{"compound": "P4/mbm Ta3B2(100) on Imma SiB3(100)", "method": "r²SCAN+rVV10", "minimum distance across the interface d_min [Å]": 1.76, "potential step due to the interface dipole [eV]": -1.12}
{"compound": "bilayer with PtSSe on top of Mo0.5W0.5Se2", "method": "r²SCAN+rVV10 with HSE06 band edges", "remark": "this method failed a lab check: barrier for holes", "valence-band edge of Mo0.5W0.5Se2 above that of PtSSe [eV]": 0.538}
{"compound": "film of tellurium dioxide (110) on ceria(111)", "method": "r²SCAN+rVV10 with HSE06 band edges", "valence-band edge of TeO2 above that of CeO2 [eV]": 0.762, "conduction-band edge of TeO2 above that of CeO2 [eV]": 1.41}
{"compound": "MoTeSe on Mo0.75W0.25Te2", "method": "r²SCAN+rVV10 with HSE06 band edges", "conduction-band edge of MoTeSe above that of Mo0.75W0.25Te2 [eV]": -0.429}
{"compound": "film of MgAl2C2(0001) on copper indium diselenide (101)", "method": "r²SCAN+rVV10 with HSE06 band edges", "valence-band edge of MgAl2C2 above that of CuInSe2 [eV]": 0.0172, "conduction-band edge of MgAl2C2 above that of CuInSe2 [eV]": 1.80}
{"compound": "F-43m GaN(110) on P63mc BeO(11-20)", "method": "r²SCAN+rVV10", "W_sep [J m-2]": 0.748, "minimum distance across the interface d_min [Å]": 1.61, "potential step due to the interface dipole [eV]": 0.0194}
{"compound": "film of LaPd3(110) on LaSb5O12(10-14)", "method": "r²SCAN+rVV10 with HSE06 band edges", "remark": "this method failed a lab check: a barrier's change between two metals on one substrate", "Schottky barrier height for electrons [eV]": 1.75, "Schottky barrier height for holes [eV]": 2.95}
{"compound": "film of strontium oxide (100) on Bi2Te2Se(0001)", "method": "r²SCAN+rVV10 with HSE06 band edges", "valence-band edge of SrO above that of Bi2Te2Se [eV]": -0.0120, "conduction-band edge of SrO above that of Bi2Te2Se [eV]": 4.47}
{"compound": "arsenic telluride (100) with a hexagonal cobalt(10-10) overlayer", "method": "r²SCAN+rVV10", "minimum distance across the interface d_min [Å]": 2.29, "potential step due to the interface dipole [eV]": 0.418}
{"compound": "Ag2SiS3(001) with a MgAg(100) overlayer", "method": "r²SCAN+rVV10", "minimum distance across the interface d_min [Å]": 2.76, "potential step due to the interface dipole [eV]": -0.323}
{"compound": "film of silver indium telluride (110) on c-BN(110)", "method": "r²SCAN+rVV10 with HSE06 band edges", "valence-band edge of AgInTe2 above that of BN [eV]": 2.50, "conduction-band edge of AgInTe2 above that of BN [eV]": -2.50}
{"compound": "copper indium oxide (11-20) with a gallium arsenide (110) overlayer", "method": "r²SCAN+rVV10", "W_sep [J m-2]": 0.909, "minimum distance across the interface d_min [Å]": 1.93, "potential step due to the interface dipole [eV]": 0.612}